Q: What does PBEsol give for the band of the symmetric C-H stretch of CH3 bonded to O (3 modes per cell) at the reacting site before the step O-Hf(OMe)3* → O-HfH(OMe)2* + H2C=O (earlier: Hf(OMe)4 monomer binds at O-H and loses OMe as MeOH) on α-cristobalite SiO2(101) with 4.9 single silanols per nm² (1.6 nm² cell) (remark: not checked against measurements)?
A: The IR intensity per cell with the field normal to the surface is 100 km/mol.

Q: What does r2SCAN give for a Ga atom (bonded to 4 O; 3.57 Å from the defect) at an O vacancy holding two H (charge +2; as one H on metal and a hydroxyl; the missing O was bonded to 2 Ga and 1 Zn; nearest metals Ga at 1.7 Å, Zn at 2.0 Å, Ga at 2.5 Å, Zn at 2.9 Å and Ga at 3.1 Å) in amorphous Ga-Zn oxide (Ga:Zn = 2:1) (remark: not checked against measurements; a learned potential made the glass; includes a lasting rearrangement of the glass; without the cell's charged background, about 0.2 eV higher per unit of positive charge; with the core hole its sign may differ)?
A: The initial-state Ga 1s binding energy relative to the average for gallium in the defect-free film is 0.24 eV and the initial-state Ga 1s core-level binding energy shift relative to the same atom in the defect-free structure is 0.03 eV.

Q: What does rev-vdW-DF2//r²SCAN+rVV10 give for acetic acid adsorbed on bare diamond(100), with symmetric dimers (2×1) (coverage 0.99 per nm², intact) (remark: the same calculation in r2SCAN+rVV10 missed its lab check; at best metastable, as a reacted form is lower in r2SCAN+rVV10)?
A: The E_ads (negative for stable adsorption) is -1.87 eV.

Q: What does HSE06 give for interstitial H near the interface of amorphous HfO2 on amorphous In2O3 (0.6 Å into the amorphous In2O3 from interface 1, bonded to 1 O at charge +1, bonded to 2 Hf + 1 In at charge -1) (remark: one site in one model; one charge is only metastable; its depth differs with its charge; this method missed its lab check; includes rebonding)?
A: The mass-weighted distortion ΔQ (+1/-1) is 21.5 amu^½ Å.

Q: What does r2SCAN give for titanium at the hafnium position complexed with magnesium at the hafnium position (Ti_Hf–Mg_Hf) in m-hafnia (net spin 0 μB at charge -2 and 1 μB at charge -3) (remark: the pair isn't bound at some charges; such energies were too low in their lab check)?
A: The vertical photoionisation energy for electron release from charge state -3 is 1.60 eV.

Q: What does PBEsol on r²SCAN geometries give for scandium diffusing by the vacancy mechanism in vanadium aluminum carbide (P63/mmc) (on Al's site, paired with a vacancy of Al) (remark: not checked against measurements)?
A: The vacancy–solute binding energy, positive for attraction is 0.00 eV.

Task: estimate the r2SCAN result for polar orthorhombic ZrO2 (space group 29) with cation-site Y at 12.5% and compensating O vacancies on 3.12% of the O sublattice (clamped to the polar phase's (111) plane at +2% biaxial strain, in its own lowest orientation, one quasi-random Zr28Y4O62 cell) (remark: not checked against measurements; the best-oriented polar phase is strongly distorted).
Answer: min(a_pc, b_pc, c_pc) 5.160 Å, intermediate pseudocubic lattice constant 5.195 Å and longest pseudocubic axis 5.334 Å

Q: What does r²SCAN+rVV10 give for polar orthorhombic (Pca21) ZrO2 with Lu on 6.25% of the cation sites and compensating vacancies on 1.56% of the O sites (clamped to the polar phase's (111) plane at 0% biaxial strain, in its own lowest orientation, one quasi-random Zr30Lu2O63 cell) (remark: not checked against measurements)?
A: The energy difference from the polar Pca2_1 film, E − E_film(Pca2_1) is 0.0 meV per formula unit.